When the (10-11) surface of Li6UO6 in R-3m (10.3 Å film) is calculated with HSE06 hybrid DFT, the mean NN distance is 1.925 Å, the z_max − z_min of the slab's atomic positions is 8.536 Å and the smallest interatomic separation is 1.876 Å.

When CdZr in P4/nmm, tetragonal is calculated with HSE06 hybrid DFT, the near-Fermi-level density of states (DOS, window half-width ≈ 0.2 eV) is 0.626 states/eV per atom and the Fermi-surface average of vF is 4.524 10⁵ m/s.

We ran r2SCAN meta-GGA on the point defect Au_Ni (next to 4 Cu, 1 Sb and 3 Sn) in Sn2Cu3Ni6Sb in P-3m1, trigonal (1 in 24) and found that its substitution energy is 0.84 eV.

When the point defect Va_Sr^{0} (site 2 of 2) in Sr2KRbI6 in R3, rhombohedral (30-atom cell, from the pure elements) is calculated with PBEsol+D3(BJ), the ΔEf is 7.07 eV.

We ran DFT (PBEsol) on the point defect Pd_In in GaInO3 II (1 in 8) and found that its total spin magnetic moment of the cell is 0.938 μB and its maximum local spin moment is 0.509 μB.

When the point defect Co_Se (site 2 of 3) in ZrSe3 in P21/m, monoclinic (1 in 24) is calculated with r2SCAN meta-GGA (remark: doubtful: it includes the strain energy of another functional's geometry), the substitution energy is 1.12 eV.

When Cd5SeTe4 in Imm2, orthorhombic is calculated with PET-OMat-S (machine-learned potential), the lowest optical phonon frequency at Γ (imaginary shown as negative) is 29.74 1/cm.

When CuAg3Cd2I8 in C2 is calculated with GFN1-xTB (tight binding), the volume is 36.6 Å3/atom.

We ran r2SCAN meta-GGA on Ga5Co6Ge in Cmmm, orthorhombic (remark: doubtful) and found that its B0 is 188 GPa.

We ran DFT-LDA on the (11-20) surface of BeZn2Se2Te in P3m1 (9.9 Å film) and found that its conduction band minimum below the vacuum level is 4.03 eV.

We ran r2SCAN+rVV10 on the point defect Ca_Pt in 1T-PtS2 (1 in 9) and found that its lattice parameter along the a axis is 3.566 Å, its lattice constant c is 5.318 Å and its mean dopant–neighbour distance over the 6 closest atoms is 2.673 Å.

When the (010) surface plane of HgCd2O3 in Imm2, orthorhombic (5.4 Å film) is calculated with HISS+SOC, the conduction band minimum below the vacuum level is 4.68 eV.

We ran SevenNet-l3i5 (machine-learned potential) on PdCaF5 in C2/c, monoclinic and found that its formation energy from the elements is -2.45 eV/atom.

We ran r2SCAN meta-GGA on a (11-20)-oriented film of CuSrBaGe (about 9 Å thick (on the ordered crystal's own axes), with Li for the outermost Ba) (remark: doubtful) and found that its workfunction is 3.07 eV.

When a neutral Al vacancy (site 1 of 4) in In2Al4AsSb5 in P1 (24-atom cell, from the pure elements) is calculated with SCAN (remark: doubtful: it includes the strain energy of another functional's geometry), the ΔEf is 2.98 eV.

When a (101)-oriented film of Ti5Sb3 (about 7 Å thick, with Hf for the outermost Ti) is calculated with mBEEF, the near-Fermi-level density of states (DOS, window half-width ≈ 0.2 eV) is 0.896 states/eV per atom.